Formula; Symmetry; Case; Functional; Result
C₃S₂; Cmce; -; r2SCAN+D3(BJ); atomic volume 20.7 A^3/atom
SrCaAu₂Ga₂; P3̄m1; -1% uniaxial strain along [0001]; DFT-PBEsol; atomic volume 22.2 A^3/atom
MgCuSSe; R3m; -; SevenNet-0 (machine-learned potential); bulk modulus K 52 GPa
CuMn₂InS₄; I4̄2m; -; SevenNet-0 (machine-learned potential); formation energy -0.53 eV/atom